| crystal | symmetry | system | theory | result |
|---|---|---|---|---|
| As$_{4}$Ga$_{2}$Sr$_{3}$ | C2/c, no. 15 | - | LDA | binding energy of a hydrogen-like donor 12.0 meV; orbital radius of a hydrogen-like donor 30.4 Å; static permittivity that screens a point charge 19.6 |
| CePd₂Sn₃ | Pbcm, No. 57 | (100) surface | r²SCAN | work function 4.73 eV |
| GdNi2Sn | Pmma | (001) surface | r²SCAN | surface energy 0.59 J/m2 |
| marcasite FeTe$_{2}$ | - | - | r2SCAN+rVV10 | computed least direct gap 0.88 eV |